OH-terminated α-cristobalite SiO2(101) with 4.9 single Si-OH groups per nm², band of the symmetric N-C stretch of CH3 bonded to N (3 modes per cell) at the reacting site before the step O-Mo(NMe2)3* → O-MoH(NMe2)2* + MeN=CH2 (earlier: Mo(NMe2)4 binds at O-H and loses NMe2 as HNMe2), cell covering 1.6 square nanometres / PBEsol (remark: such values missed their lab check in r2SCAN+rVV10) / harmonic wavenumber (intensity-weighted mean): 926 cm-1
NH2/NH-terminated β-Si3N4(0001) (6.0 NH2 nm⁻², 6.0 NH nm⁻²), band of the twist of NH2 bonded to Hf and Si (mixed with the wag of NH2 bonded to Hf and Si; the higher in wavenumber of 2 such; one mode per cell) at the reacting site after the step N-HfCl(NH2)2* + NH3 → N-Hf(NH2)3* + HCl (earlier: HfCl4 binds at N-H and loses Cl as HCl, then NH3 replaces the grafted group's Cl with NH2, releasing HCl (twice)), cell covering 1.5 square nanometres / r2SCAN+rVV10 (remark: such values missed their lab check in r2SCAN+rVV10; the product may have lower forms) / harmonic wavenumber: 1033 cm-1
Ru(0001), with a quarter layer of O in hcp hollows (2×2), band of the up-and-down vibration of H bonded to three Ru (one mode per cell) at the reacting site after the step Pt(MeCp)Me3 → C9H15Pt* + H* (Pt(MeCp)Me3 dissociates at a C-H bond of the ring's methyl), 1.0 nm² cell / rev-vdW-DF2 (remark: such values missed their lab check in r2SCAN+rVV10; the product may have lower forms) / harmonic wavenumber: 1197 cm-1
otherwise H-terminated Si(110), band of the antisymmetric C-H stretch of CH3 bonded to Si (2 modes per cell) at the reacting site after the step Ga(CH3)3(g) → Ga(CH3)2* + CH3* (at two bonded surface atoms (bare Si and bare Si)), cell covering 1.3 square nanometres / r2SCAN+rVV10 (remark: the product may have lower forms) / harmonic wavenumber (intensity-weighted mean): 3103 cm-1 / anharmonic wavenumber (Morse estimate): 2974 cm-1 / harmonic wavenumber with D in place of H: 2296 cm-1